DFT results

| compound | symmetry | functional | formation energy from the elements [eV per atom] |
|---|---|---|---|
| trigonal potassium indium vanadium oxide (K3InV2O8) | P-3m1, no. 164 | r²SCAN | -2.4 |
| monoclinic Ge1 Hf1 Pb1 Te4 | P21/m, no. 11 | r²SCAN | -0.5 |